Computed values

We ran WC on CuF4Ni (Cmmm, orthorhombic) and found that its net moment is 0.3 μB per atom.
We ran PBE on CaZn5 (P6/mmm) (remark: doubtful: the k-mesh, or the interpolation on it, may be too coarse) and found that its density of states within about 0.2 eV of the Fermi level is 0.369 states/eV per atom.